OH-terminated α-cristobalite SiO2(101) (4.9 single silanols/nm²), etch step (*O)2Si(OH)2 + H2O(g) + H2O(g) → (*O)Si(OH)3 + *OH + H2O(g) (H2O breaking the Si-O back bond, with a second H2O as the proton's relay; once the site has reacted with 1 H2O), 1.63 nm² slab cell by transition-state theory on ωB97M-V//r²SCAN+rVV10 (remark: r2SCAN+rVV10 missed its lab check on barriers; a higher saddle may lie on the way) => log10 of the rate constant of crossing the barrier in s⁻¹ (from the adsorbed state, 25 °C) -9.1, log10 of the rate constant of crossing the barrier in s⁻¹ (from the adsorbed state, 250 °C) -0.2, log10 of the rate constant of crossing the barrier in s⁻¹ (from the adsorbed state, 600 °C) 4.5
amorphous mixed oxide of indium, gallium and zinc in the atomic proportions 2:3:1, O atom (bonded to 1 In, 1 Ga and 1 Zn; to 1 In, 2 Ga and 1 Zn without the defect; 3.85 Å from the defect) at interstitial H (charge -1; as a hydroxyl; nearest metals Ga at 2.5 Å, Ga at 2.6 Å, Ga at 2.6 Å, In at 2.9 Å and In at 2.9 Å) by LAK on r²SCAN geometries (remark: such values missed their lab check; a learned potential made the glass; it may ionize in a larger cell; metals trap two of the electrons, and in HSE06 such forms are almost never as stable as charge +1; the sign means little, as η is near 1) => quadrupole coupling C_Q of ¹⁷O -4.83 MHz
gas-phase dissociation ZrCl4(NMe3)⁺ (in loosely held pieces) → ZrCl3(NMe3)⁺ + Cl by ωB97M-V//ωB97X-D3(BJ) (remark: not checked against measurements) => dissociation energy at 0 K 2.01 eV
the reaction Si2H6* → 2 SiH3* on Mo(110) precovered with 8.0 O per nm², 1.12 nm² cell by rev-vdW-DF2 (remark: the layer rearranges into a higher form than its reference, and a lower one may exist) => Si-Si distance in the transition state (breaking bond) 3.44 Å, magnitude of the transition state's imaginary frequency (rigid slab) 122 cm-1, net Bader charge on the adsorbate in the transition state -0.50 e, zero-point correction to the forward barrier 0.00 eV